Crystal	Symmetry	Functional	Remark	net magnetization [μ_B/atom]
Li5Mn2O8	Pm, monoclinic	r²SCAN+U	-	0.20
Ba2ZnZrS5	I4/mmm	r²SCAN	-	0.00
ZrWTe4	Cm	r²SCAN+rVV10	-	0.00
MoBe2C2	P6_3/mmc, hexagonal	r²SCAN	-	0.00
Tl8BaCaTe6	I4/m, tetragonal	r²SCAN+rVV10	-	0.00
Ti2VRu6Ge3	I4/mmm, tetragonal	PBEsol	the magnetic order is undecided	0.00
Ho4Ga2AlSi2	Amm2, orthorhombic	r²SCAN	4f moments left out; the magnetic order is undecided	0.01
Eu3Dy2Si3	I422, tetragonal	r²SCAN	4f moments left out	0.88